Simulation summary

r2SCAN predicts that the (11-20) surface plane of trigonal ordered Sc0.5Ga0.5N in P3m1, No. 156 (t_film = 5.0 Å) has an average nearest-neighbor distance of 1.935 Å, an extent of the slab's atomic coordinates along the surface normal of 3.497 Å and a minimum nearest-neighbour distance of 1.858 Å.
PBEsol gives the (1 0 0) surface plane of orthorhombic AgAuS in Cmcm, No. 63 (t_film = 6.7 Å) an average nearest-neighbor distance of 2.403 Å, an extent of the slab's atomic coordinates along the surface normal of 4.910 Å and a minimum nearest-neighbour distance of 2.334 Å.